DFT results

When TiMoN2 (space group P-6m2) is calculated with DFT (PBE), the elastic Debye temperature is 832.7 K.

When ScInN2 (space group P4/mmm) is calculated with DFT (r2SCAN), the elastic Debye temperature is 636.6 K.

When HfTaSi4 (space group C2/m) is calculated with MACE-MPA-0 (machine-learned potential), the elastic Debye temperature is 469.0 K.

When AlIn2GaO6 (space group R3) is calculated with DFT (PBEsol), the elastic Debye temperature is 547.6 K.

We ran DFT (PBEsol) on Ru2GeSi (space group P21) and found that its elastic Debye temperature is 455.4 K.

We ran GFN1-xTB (tight binding) on Co6PdPtSi8 (space group R3) and found that its elastic Debye temperature is 390.3 K.

When TlInHf2O6 (space group Amm2) is calculated with MACE-MPA-0 (machine-learned potential), the elastic Debye temperature is 229.1 K.

We ran rigid-ion Morse (force field) on Ba2TiSnO6 (space group Fm-3m) and found that its elastic Debye temperature is 507.9 K.

We ran Stillinger-Weber (force field) on Cd3ZnS2Te2 (space group Cmm2) and found that its elastic Debye temperature is 249.0 K.

When InAlS3 (space group R32) is calculated with DFT-LDA, the elastic Debye temperature is 380.1 K.

We ran PET-OMat-S+D3(BJ) (machine-learned potential) on CsSrI2Cl (space group Pm) and found that its elastic Debye temperature is 114.8 K.

When YScN2 (space group P4/mmm) is calculated with r2SCAN+rVV10, the elastic Debye temperature is 739.4 K.

We ran MACE-MPA-0 (machine-learned potential) on Pb8Se3STe4 (space group R-3m) and found that its elastic Debye temperature is 172.5 K.

When Mg6SbAs3 (space group R-3m) is calculated with PET-OMat-S (machine-learned potential), the elastic Debye temperature is 325.6 K.

We ran PET-OMat-S (machine-learned potential) on MoIrO4 (space group P21/c) and found that its elastic Debye temperature is 469.0 K.

When Hf3Zr2SnO2 (space group C2) is calculated with MACE-MPA-0 (machine-learned potential), the elastic Debye temperature is 298.7 K.

When Ga3NPAs (space group Cm) is calculated with MACE-MPA-0 (machine-learned potential), the elastic Debye temperature is 341.1 K.

When In4P2AsSb (space group Pmm2) is calculated with DFT (PBE) (remark: doubtful), the elastic Debye temperature is 241.3 K.

We ran PET-OMAD-S (machine-learned potential) on CdPb3Se4 (space group Pm-3m) and found that its elastic Debye temperature is 189.5 K.

When Cs2Rb2WSeO6 (space group P3) is calculated with PET-OMat-S+D3(BJ) (machine-learned potential), the elastic Debye temperature is 141.0 K.

When Zn3TeN4 (space group Pmn21) is calculated with PET-OMat-S (machine-learned potential), the elastic Debye temperature is 481.8 K.

We ran MACE-MPA-0 (machine-learned potential) on GeSiS2O2 (space group C2) and found that its elastic Debye temperature is 343.6 K.

We ran PET-MAD-S 1.6 (machine-learned potential) on Mg2AlIn (space group P2/m) and found that its elastic Debye temperature is 310.4 K.

We ran DFT (r2SCAN) on zinc-blende SiGe (space group F-43m) and found that its elastic Debye temperature is 478.1 K.

When WSnSe4 (space group Imma) is calculated with PET-OMAD-S (machine-learned potential), the elastic Debye temperature is 184.8 K.

We ran Stillinger-Weber (force field) on Zn3HgTe4 (space group P-43m) and found that its elastic Debye temperature is 190.2 K.

When InAl4Sb5 (space group Imm2) is calculated with PET-OMat-S (machine-learned potential), the elastic Debye temperature is 251.4 K.

When ScIn3N4 (space group Pm-3m) is calculated with MS2, the elastic Debye temperature is 544.5 K.

When Ti2TaNi3Ge3 (space group Amm2) is calculated with PET-OMat-S (machine-learned potential), the elastic Debye temperature is 383.7 K.

When CaEu (space group P-6m2) is calculated with DFT (PBE), the elastic Debye temperature is 140.2 K.

When In2PSb (space group Cm) is calculated with DFT (PBE) (remark: doubtful), the elastic Debye temperature is 228.4 K.

We ran PET-OMat-S (machine-learned potential) on MoWSi4 (space group Cmmm) and found that its elastic Debye temperature is 615.4 K.